Calculated properties

(3-dimethylaminopropyl)dimethylindium adsorbed on α-cristobalite SiO2(101) with 4.9 single silanols per nm², 0.61 intact molecules per nm² by RPBE-D3//r2SCAN+rVV10 (remark: the same calculation in r2SCAN+rVV10 missed its lab check) → adsorbate binding energy Eb (more negative = stronger binding) -0.73 eV